| crystal | symmetry | system | functional | remark | substitution energy [eV] |
|---|---|---|---|---|---|
| GaCo4Y2Ge3 | C222, #21 | Sn-on-Ge substitution (SnGe) (4-fold site), site fraction 1/9 | GAM | doubtful: it includes the strain energy of another functional's geometry | 0.6 |
| Ni4Hf3Ge2Si2 | C2/m, #12 | Ga-on-Si substitution (GaSi), site fraction 1/6 | DFT (r2SCAN) | - | 0.8 |
| monoclinic lanthanum niobate | - | Y-on-La substitution (YLa), site fraction 1/4 | hybrid DFT (HSE06) | doubtful: it includes the strain energy of another functional's geometry | 0.0 |
| InAu2Hf2 | P42/mnm, #136 | Sn-on-In substitution (SnIn), site fraction 1/8 | hybrid DFT (HSE06) | doubtful: it includes the strain energy of another functional's geometry | 0.3 |
| MnNi3S4 | P-43m | N substituting for S, 1 in 16 | hybrid DFT (HSE06) | - | 2.0 |
| Cd2MgSSe2 | P3m1, #156 | Te-on-Se substitution (TeSe) (next to 3 Cd and 3 Mg), site fraction 1/18 | PET-OMat-S (machine-learned potential) | - | 0.8 |
| tetragonal scheelite BiVO4 | I41/a | Zr substituting for V, 1 in 4 | rev-vdW-DF2 | doubtful: it includes the strain energy of another functional's geometry | -0.6 |
| Cu3NiTe4 | P-43m | Se substituting for Te, 1 in 16 | PET-OMat-S (machine-learned potential) | - | -0.2 |
| ordered CaGa0.5Al0.5 | Cmcm, #63 | Zn-on-Al substitution (ZnAl), site fraction 1/8 | DFT (r2SCAN) | - | 0.1 |
| SnZn5La2 | P21/m, #11 | Y-on-La substitution (YLa) (15-fold site), site fraction 1/8 | DFT-PBEsol | - | 0.0 |
| TaCr3Cu2S8 | P2/m, #10 | Co-on-Cu substitution (CoCu), site fraction 1/4 | hybrid DFT (HSE06) | not the ground state | -0.6 |
| CrLaOSe2 | C2/m, #12 | Sn-on-Cr substitution (SnCr) (12-fold site), site fraction 1/6 | DFT-PBEsol | - | 1.2 |
| TiSi2-type Al2Ru | - | Mg-on-Al substitution (MgAl), site fraction 1/16 | DFT-PBEsol | - | 1.5 |
| Ru2Co | P-3m1 | Pd substituting for Ru, 1 in 18 | SevenNet-0 (machine-learned potential) | - | 0.3 |
| Ir5Sn7 | I4mm | Sb substituting for Sn (site 2 of 3), 1 in 21 | r2SCAN+rVV10 | - | 0.1 |
| titanium trisulfide (TiS3) | P21/m, #11 | Co-on-Ti substitution (CoTi), site fraction 1/8 | DFT (LDA) | doubtful: it includes the strain energy of another functional's geometry | 4.6 |